| formula | symmetry | system | method | remark | result |
|---|---|---|---|---|---|
| Ca2 Pt3 Rh1 | R-3m | - | HSE12s | - | density of states within about 0.4 eV of the Fermi energy 0.413 states/eV per atom |
| Al3 As4 Ga5 P4 | P-1 | - | r2SCAN meta-GGA | - | density of states within about 0.4 eV of the Fermi energy 0.292 states/eV per atom |
| Ge2 Pd6 S1 | P31m | neutral vacancy on the Pd sublattice (V(Pd)) (4-fold site), supercell size: 27 atoms | vdW-DF-cx | - | density of states within about 0.4 eV of the Fermi energy 0.408 states/eV per atom |
| La1 Sb2 Ti1 | P4/nmm | neutral Ti antisite on the La site (Ti(La)), supercell size: 32 atoms | DFT (PBEsol) | - | density of states within about 0.4 eV of the Fermi energy 0.784 states/eV per atom |
| Cu1 Rh3 | P-6m2 | neutral vacancy on the Rh sublattice (V(Rh)) (next to 3 Cu and 9 Rh), supercell size: 36 atoms | HSE06 hybrid DFT | doubtful: the average over energy may be far from the value at the Fermi level itself, and can even change the other way | density of states within about 0.4 eV of the Fermi energy 1.045 states/eV per atom |
| In6 Pd1 | P4/mmm | Sn dopant on an In site (Sn(In)) (site 1 of 3), 1 in every 24 substituted | DFT (PBEsol) | - | density of states within about 0.4 eV of the Fermi energy 0.475 states/eV per atom |
| La6ZrO12 | R-3 | neutral O vacancy (next to 1 Zr), 38-atom cell | DFT (PBEsol) | - | density of states within about 0.4 eV of the Fermi energy 0.860 states/eV per atom |
| Mn2 O6 Y1 | P-31m | - | DFT (PBEsol) | - | density of states within about 0.4 eV of the Fermi energy 0.417 states/eV per atom; spin polarization P close to the Fermi level 99.93 %; highest spin moment of any atom 2.192 μB |